DFT results

At the r2SCAN level, triclinic Bi2Li4O5 [P-1] shows a density of 6.15 g/cm³, an energy above competing phases of 29 meV/atom and a cohesive energy of 3.97 eV/atom.
According to r2SCAN, orthorhombic MnNb36Si23 [Pmm2] has a density of 7.04 g/cm³, an energy above competing phases of 47 meV/atom, a cohesive energy of 6.38 eV/atom and a states at Fermi level of 0.58 per eV per atom.
According to r2SCAN, orthorhombic Ga4Sc3 [Cmcm] (no spin) has a density of 5.17 g/cm³, a cohesive energy of 3.96 eV/atom and a states at Fermi level of 0.565 per eV per atom.
According to r2SCAN, TiIrGe [Ima2] has a density of 11.47 g/cm³, an energy above competing phases of 7 meV/atom, a cohesive energy of 6.00 eV/atom and a states at Fermi level of 0.67 per eV per atom.
According to r2SCAN+rVV10, orthorhombic CrBaF5 [P212121] has a density of 4.97 g/cm³, an energy above competing phases of -87 meV/atom and a cohesive energy of 5.17 eV/atom.
At the r2SCAN+rVV10 level, orthorhombic ZnLaCsTe3 [Cmcm] shows a density of 5.22 g/cm³, an energy above competing phases of -3 meV/atom and a cohesive energy of 3.72 eV/atom. Measurements on it find a density of 5.248 g/cm³ (orthorhombic, 153 K, calculated from X-ray cell).
According to r2SCAN, monoclinic Pd2Ba6O [C2/c] has a density of 4.32 g/cm³, an energy above competing phases of 49 meV/atom, a cohesive energy of 3.46 eV/atom and a states at Fermi level of 0.67 per eV per atom.
According to r2SCAN+rVV10, orthorhombic AuCsTe [Pmma] has a density of 6.51 g/cm³, an energy above competing phases of -57 meV/atom and a cohesive energy of 3.16 eV/atom.
At the r2SCAN+U level, monoclinic Al15Cu8SiO32 [C2/m] shows a density of 4.61 g/cm³, an energy above competing phases of 57 meV/atom and a states at Fermi level of 0.13 per eV per atom.
At the r2SCAN level, orthorhombic GaY3O6 [Cmc21] shows a density of 5.42 g/cm³, an energy above competing phases of 1 meV/atom and a cohesive energy of 6.67 eV/atom.
According to r2SCAN+rVV10, tetragonal HgCuAgSiS4 [I-4] has a density of 5.38 g/cm³, an energy above competing phases of 6 meV/atom and a cohesive energy of 3.60 eV/atom.
At the r2SCAN level, monoclinic InNaGe2O6 [C2/c] shows a density of 5.01 g/cm³, an energy above competing phases of -18 meV/atom and a cohesive energy of 4.74 eV/atom.
According to r2SCAN, CoSi3P3 [P21] has a density of 3.65 g/cm³, an energy above competing phases of -6 meV/atom and a cohesive energy of 4.45 eV/atom.
According to r2SCAN+rVV10, melonite (nickel ditelluride) has a density of 7.65 g/cm³, a cohesive energy of 3.52 eV/atom and a states at Fermi level of 0.515 per eV per atom. Experimentally, it has a density of 7.72 g/cm³ (melonite).
At the r2SCAN level, CrPt2 [I4/mmm] (no spin) shows a density of 17.53 g/cm³, a cohesive energy of 5.09 eV/atom and a states at Fermi level of 0.867 per eV per atom.
At the r2SCAN level, cubic Ti3HfN4 [Pm-3m] shows a density of 7.76 g/cm³, an energy above competing phases of 38 meV/atom, a cohesive energy of 6.86 eV/atom and a states at Fermi level of 0.41 per eV per atom.
According to r2SCAN+rVV10, monoclinic Ge4SiSe6 [Cc] has a density of 4.37 g/cm³, an energy above competing phases of 131 meV/atom and a cohesive energy of 3.57 eV/atom.
According to r2SCAN+rVV10, orthorhombic InScS3 [Cmc21] has a density of 3.65 g/cm³, an energy above competing phases of 52 meV/atom and a cohesive energy of 4.64 eV/atom.
According to r2SCAN, hexagonal Ga2AuCuO4 [P-6m2] has a density of 8.40 g/cm³, an energy above competing phases of 77 meV/atom and a cohesive energy of 4.46 eV/atom.
At the r2SCAN level, monoclinic Ba2GeS4 [P21/m] shows a density of 4.02 g/cm³, an energy above competing phases of -33 meV/atom and a cohesive energy of 4.54 eV/atom. As measured, Ba2GeS4 (orthorhombic, Pnma) has a density of 4.15 g/cm³.
According to r2SCAN+rVV10, monoclinic Sc2CsBr6 [C2/m] has a density of 3.52 g/cm³, an energy above competing phases of 41 meV/atom and a cohesive energy of 3.93 eV/atom.
At the r2SCAN level, Sc2Ni2Cu [Immm] shows a density of 5.91 g/cm³, an energy above competing phases of 0 meV/atom, a cohesive energy of 4.64 eV/atom and a states at Fermi level of 0.60 per eV per atom.
At the r2SCAN level, tetragonal Zr3GeO8 [I-42m] shows a density of 5.96 g/cm³ and a cohesive energy of 6.89 eV/atom.
According to r2SCAN, monoclinic Sn2Pt2Ba [C2/m] has a density of 10.46 g/cm³, an energy above competing phases of -48 meV/atom, a cohesive energy of 4.85 eV/atom and a states at Fermi level of 0.42 per eV per atom.
According to r2SCAN, triclinic Zr4FeCa4Ge7O28 [P1] has a density of 4.30 g/cm³, an energy above competing phases of 35 meV/atom and a cohesive energy of 5.86 eV/atom.
According to r2SCANh, rhombohedral AlSc7Au8S16 [R-3m] (no spin) has a density of 5.65 g/cm³.
At the r2SCAN level, tetragonal Cd5Sr6 [I4/mmm] shows a density of 4.69 g/cm³, an energy above competing phases of 0 meV/atom, a cohesive energy of 1.78 eV/atom and a states at Fermi level of 0.72 per eV per atom.
At the r2SCANh level, Sr3Zr4Sn(AsO4)8 [Cm] shows a density of 4.20 g/cm³ and an energy above competing phases of 47 meV/atom.
According to r2SCAN, InCrO3 [Pnma] has a density of 6.80 g/cm³, an energy above competing phases of 44 meV/atom and a cohesive energy of 4.97 eV/atom.
At the r2SCAN level, tetragonal Ni2BaGe2 [I4/mmm] shows a density of 6.54 g/cm³, an energy above competing phases of 31 meV/atom, a cohesive energy of 4.30 eV/atom and a states at Fermi level of 0.52 per eV per atom.
At the r2SCAN+rVV10 level, Cu8Mg16PdIn7Se32 [P1] shows a density of 4.50 g/cm³, an energy above competing phases of 66 meV/atom, a cohesive energy of 3.60 eV/atom and a states at Fermi level of 0.11 per eV per atom.
According to r2SCAN, hexagonal SnCuLa3S7 [P63] has a density of 4.81 g/cm³, an energy above competing phases of -34 meV/atom and a cohesive energy of 5.08 eV/atom. When it is measured, the density is 4.922 g/cm³ (hexagonal, calculated from X-ray cell).